PbSn$_{2}$ZnSe$_{3}$S in Cm, monoclinic was studied in PBEsol0+SOC, where its excess enthalpy over a mechanical mixture of Cm PbSn$_{2}$ZnS$_{4}$ and Cm PbSn$_{2}$ZnSe$_{4}$ equals 7.122 meV atom⁻¹.